{"compound": "FePO4", "space_group": "C2", "method": "r²SCAN+U", "shear modulus [GPa]": 9, "Young's modulus [GPa]": 25}
{"compound": "FeGeMn2", "space_group": "P4/mmm", "method": "r²SCAN", "energy of formation [eV/atom]": -0.11}
{"compound": "CeHgO3Rb", "space_group": "Pmmn", "method": "r²SCAN", "remark": "the magnetic order is undecided", "net moment [μB/atom]": 0.00}
{"compound": "Cd3F2H4O6Pb", "space_group": "P2/m", "method": "r²SCAN+rVV10", "shear modulus [GPa]": 35, "Young's modulus [GPa]": 94}
{"compound": "H6SrTi2", "space_group": "P21/c", "method": "r²SCAN+rVV10", "volume [Å³/atom]": 10.0}
{"compound": "FePd6Pt", "space_group": "Fm-3m", "method": "r²SCAN", "shear modulus [GPa]": 66, "Young's modulus [GPa]": 179}
{"compound": "AuFePd6(110)", "space_group": "Fm-3m", "method": "r²SCAN", "surface energy [J/m2]": 1.65}
{"compound": "RbCoO2", "space_group": "Pna21", "method": "r²SCAN", "energy of formation [eV/atom]": -1.42}
{"compound": "CoLiNi5O8", "space_group": "Immm", "method": "r²SCAN+U", "largest altermagnetic splitting [eV]": 0.19, "mean altermagnetic splitting [eV]": 0.034, "lead of the best altermagnetic order over the best other [meV per magnetic atom]": 30.6}
{"compound": "B4CoV", "space_group": "P2/m", "method": "r²SCAN", "calculated band gap [eV]": 0.00}
{"compound": "CoMoN4V", "space_group": "P4122", "method": "r²SCAN", "volume [Å³/atom]": 9.8}
{"compound": "cubic CaF6Zr", "space_group": "Fm-3m", "method": "SCAN", "density [g/cm³]": 2.64}